Computed values

Compound; Symmetry; Functional; Magnetic moment [μB per atom]
NiRh4ZnGa2; P4/mmm, #123; DFT (r2SCAN); 0.3
Fe5Co3; Cmmm, #65; DFT (r2SCAN); 2.4
Na3NpTi2S6; C2/m, #12; DFT (r2SCAN); 0.5
LaCoPN; P4/nmm, #129; DFT (r2SCAN); 0.1
FeNi14Rh; Amm2, #38; DFT (r2SCAN); 0.9
CsKPuBr6; P-31c, #163; r²SCAN+rVV10; 0.4
CaV2Al4; I4/mmm; DFT (r2SCAN); 0.0
Mg3Mn3(AsO4)4; P2_1/c, #14; r²SCAN+U; 0.0
LiZnVF6; P321, #150; r²SCAN+U; 0.2
Ag3Cu2F7; I4/mmm, #139; r²SCAN+U; 0.0
La2Zn2Ge; C2/m, #12; DFT (r2SCAN); 0.2
PbInPuCl6; P-31c, #163; r²SCAN+U; 0.6